AgGaSiSe4 in I-4, tetragonal was studied in r²SCAN+rVV10 (remark: without LO-TO splitting), where its highest zone-center phonon equals 423 cm-1.